| crystal | case | method | remark | result |
|---|---|---|---|---|
| Br_Se in free-standing monolayer 2H-MoSe2 | - | hybrid DFT (HSE06) | a lower bound, as the guest's own compounds aren't counted; not checked against measurements | defect formation energy in the neutral charge state, Mo-rich limit, elemental solid Br reference 0.30 eV; defect formation energy in the neutral charge state, Se-rich limit, elemental solid Br reference 1.46 eV |
| interstitial O in amorphous In-Zn oxide (In:Zn = 5:1) | at a site where it rests at charge 0 as a peroxide ion, with O bonded to In at 2.12 Å, In at 2.19 Å, and O bonded to In at 2.18 Å, In at 2.42 Å | DFT (r2SCAN) | a learned potential made the glass; not checked against measurements, and a related check on crystals missed; a single hole may be bound too weakly; one site in one model | effective U of the defect -0.52 eV |
| gaseous BF(NH3) | name: amminefluoroboron | binary-encounter-Bethe (BEB) theory on Hartree-Fock orbitals with an ωB97M-V threshold | not checked against measurements | Maxwellian electron-impact ionization rate coefficient at Te = 2 eV 1.8e-16 m³/s; Maxwellian electron-impact ionization rate coefficient at Te = 3 eV 1.3e-15 m³/s; Maxwellian electron-impact ionization rate coefficient at Te = 5 eV 7.8e-15 m³/s; Maxwellian electron-impact ionization rate coefficient at Te = 10 eV 3.9e-14 m³/s |
| a-Al2O3/a-In3GaZn2O8 stack | In atom (bonded to 5 O at 2.10 to 2.20 Å; 0.6 Å into the amorphous Al2O3 from the interface) in a stack | hybrid DFT (HSE06) | one small model of the interface | IAO-derived net atomic charge q(In) in the ground state 1.31 e |
| substitutional As atom in the top layer of Rh(110) | - | rev-vdW-DF2 | - | perpendicular height of arsenic measured from the outermost atoms of the clean surface -0.04 Å; deviation of the arsenic atom from the regular lattice position 0.04 Å; distance between As and the closest Rh atom 2.57 Å; Bader charge of the arsenic atom 0.11 e; maximal displacement magnitude among host atoms 0.03 Å |
| zinc-blende-type GaN alloyed with Y at a cation fraction of 8.33% | fully relaxed Ga44Y4N48 supercell, one special quasi-random structure | DFT (LDA) | not checked against measurements | a 4.516 Å |
| bare CoSi2(111), ending in a Si-Co-Si trilayer | Cl atom (bonded to Si of the surface) of reacted MoCl5 (split into Cl3Mo (on Co and Si), Cl (on Co and Si) and Cl (on Si)), coverage 0.91 per nm² | PBEsol ΔSCF on r2SCAN+rVV10 geometries | not checked against measurements; other products may be lower | Cl 2p3/2 core-electron binding energy shift (ΔCEBE) relative to Cl bound to H in an isolated HCl molecule once the adsorbate-free substrate's work function is added -3.82 eV |
| adsorbate-free (-111) face of monoclinic-phase HfO2 | band of the symmetric C-H stretch of CH3 bonded to N (one mode per cell) at the reacting site after the step SiMe3(NMe2) → SiMe3* + NMe2*, cell covering 1.3 square nanometres | rev-vdW-DF2 | the product may have lower forms | average length of the stretching bonds 1.109 Å |
| Ca–Sr pair (neutral atoms, isolated) | state: lowest found, energy reference: free atoms | scalar-relativistic MP2 | not checked against measurements | interatomic potential energy U(r) at r = 0.9 Å 213.7 eV; interatomic potential energy U(r) at r = 1 Å 142.8 eV; interatomic potential energy U(r) at r = 1.1 Å 98.98 eV; interatomic potential energy U(r) at r = 1.2 Å 69.54 eV; interatomic potential energy U(r) at r = 1.3 Å 49.70 eV; interatomic potential energy U(r) at r = 1.4 Å 35.82 eV |
| Sc at the Σ7 (21-30)[0001] symmetric tilt grain boundary in hcp Ru | substituted for Ru, areal solute concentration 1.64 atoms/nm² | LAK + Landauer transport | the same calculation in r2SCAN missed its lab check on pure metals' clean boundaries; may not be converged | added area-specific resistance vs. the undoped boundary 0.152 fΩ m²; resistance-area product 0.731 fΩ m²; average probability of electron reflection 51.8 %; Landauer conductance per unit area 0.7086 ×10¹⁵ S/m² |
| the transition state in the aqueous cleavage of the Ga-N bond of GaCl2(H2O)-NH2 (a cluster model of GaN) by OH⁻ | 3 further explicit waters, etchant at 1 mol/L, hydrolysis; at this point: Ga-N breaks | ωB97M-V/SMD//B3LYP-D4 | - | Ga-N Wiberg bond order (bond to the leaving group) 0.12; intrinsic atomic orbital partial charge on the central gallium atom 1.03 e; IAO atomic charge on the departing N atom -0.83 e |
| HF2⁻-mediated Si–N bond breaking in the Si(NH2)(OH)2-NH2 cluster model of silicon nitride in water | 3 extra explicit H2O, [etchant] = 1 M, associative pathway | r2SCAN-D4/SMD//B3LYP-D4 | this method missed its lab check | G(reactant complex) − G(separated reactants) at 25 °C -11.0 kJ/mol; Gibbs free energy of the first transition state (Si-F bond formation) relative to the separated reactants at 25 °C 29.2 kJ/mol; Gibbs energy change from the separated reactants to the first intermediate (adduct) at 25 °C -36.8 kJ/mol; ΔG(IM2) relative to isolated reactants (adduct, T = 25 °C) -43.2 kJ/mol; ΔG_TS2 relative to the free reactants (Si-N breaking, T = 25 °C) -26.9 kJ/mol; relative free energy of the product complex (PC) at 25 °C, with the sum of the isolated reactants set to zero -69.7 kJ/mol |
| gaseous Ta(NMe2)3 | - | ωB97M(2)//PBE0-D3(BJ) | - | singlet–triplet gap, E(triplet) − E(singlet) 35.6 kJ/mol |
| Ti–La pair (neutral atoms, isolated) | energy: CM frame, scattering: classical, potential: repulsive part, state: lowest found | scalar-relativistic PBE0 | not checked against measurements | momentum transfer cross-section σmt at a collision energy of 100 eV 4.48 Å²; momentum transfer cross-section σmt at a collision energy of 300 eV 2.79 Å²; momentum transfer cross-section σmt at a collision energy of 1000 eV 1.46 Å²; momentum transfer cross-section σmt at a collision energy of 3000 eV 0.763 Å² |
| InGaZnO4 (R3m) with W on 25% of the Ga sites (3.1×10²¹ cm⁻³) | crystal with Ga and Zn in separate layers, periodic array of neutral dopants, at the undoped r2SCAN lattice, site symmetry m, no spin-orbit coupling | TASK on r2SCAN geometries | not checked against measurements; another form is close in energy, and other methods may prefer it; dopant states pin the Fermi level, so the carrier count is an estimate | mean energy of the third-lowest majority-spin W d level in the conduction band (above the valence band edge) 4.10 eV; bottom of the third-lowest majority-spin W d level in the conduction band (above the valence band edge) 3.60 eV; top of the third-lowest majority-spin W d level in the conduction band (above the valence band edge) 4.42 eV; filling of the third-lowest majority-spin W d level in the conduction band 0.0 %; share on W of the third-lowest majority-spin W d level in the conduction band 62 % |
| bare rutile SnO2(110) | ordered monolayer of the thiol C4H10S (R-SH → RS* + H*, R = butyl, H* on a surface anion), 4.66 molecules/nm², 2 per cell | r2SCAN+rVV10 on rev-vdW-DF2 geometries | not checked against measurements; sensitive to the slab's thickness; the slab's gap closes, so charge may pass between its sides | average reaction energy per adsorbate (uncoated surface and gas as reference, negative = favourable) -1.74 eV |